Simulation summary

rev-vdW-DF2 with HSE06 band edges predicts that Si on Zr's site in HfZrO4 (P-1) (an ordered alloy, with the pure elements as reservoirs) (remark: not checked against measurements) has a formation energy (EF = Eg/2) of 4.53 eV and a defect charge state q (EF at midgap) of 0.00 e.
HSE06 predicts that the Cr_i defect in 4H-SiC (μi = μi(pure element) for every species) (remark: a lower state may be missing; a hybrid suits this metal reservoir poorly; not checked against measurements) has a formation energy (EF = Eg/2) of 5.51 eV, a defect charge state q (EF at midgap) of 1 e, a defect formation energy ΔHD,q (q = +3, EF = EV) of 2.32 eV, a defect formation energy ΔHD,q (q = +2, EF = EV) of 2.79 eV, a defect formation energy ΔHD,q (q = +1, EF = EV) of 3.94 eV and a defect formation energy ΔHD,q (q = 0, EF = EV) of 6.38 eV.
HSE06 predicts that the F_i defect in ferroelectric orthorhombic ZrO2 (μi = μi(pure element) for every species) (remark: a lower state may be missing; not checked against measurements) has a formation energy (EF = Eg/2) of -1.35 eV, a defect charge state q (EF at midgap) of -1 e and a defect formation energy ΔHD,q (q = -1, EF = EV) of 1.42 eV.